Simulation summary

## N on O's site in amorphous In-Ga-Zn oxide (In:Ga:Zn = 5:1:6), at an O site originally bonded to In at 2.03 Å, Zn at 2.05 Å, In at 2.09 Å, Zn at 2.44 Å, Fermi level at the conduction band minimum, against ½N2 and ½O2
HSE06 (relaxed in HSE06) results
remark: a learned potential made the glass; not checked against measurements, and a related check on crystals missed; one site in one model
charged-state formation energy (q = +1): 5.03 eV
charged-state formation energy (q = 0): 4.87 eV
charged-state formation energy (q = -1): 4.36 eV

## Ge vacancy near the heterointerface of Si0.5Ge0.5 coherently grown on Si(001), 3.5 Å into the Si0.5Ge0.5 from interface 1, at a site bonded to 2 Ge + 2 Si, Fermi level at the VBM of Si0.5Ge0.5, against Ge
HISS results
remark: one site in one model; not checked against measurements
ΔHf (q = -1): 4.40 eV
ΔHf (q = -2): 5.07 eV

## Ru(C2H5)Cp(CO) adsorbed on Ru(0001)
optB88-vdW//rev-vdW-DF2 results
remark: the same calculation in rev-vdW-DF2 missed its lab check; some starts fell apart, so it may be short-lived
formation energy referenced to solid Ru and gas-phase CH4, H2O and H2: 7.06 eV

## Cl on O's site in amorphous In-Ga-Zn oxide (In:Ga:Zn = 2:1:2), at an O site originally bonded to Zn at 1.98 Å, In at 2.08 Å, In at 2.09 Å, Fermi level at the conduction band minimum, against ½Cl2 and ½O2
DFT-HSE06 results
remark: a learned potential made the glass; not checked against measurements; one site in one model
charged-state formation energy (q = +1): 1.21 eV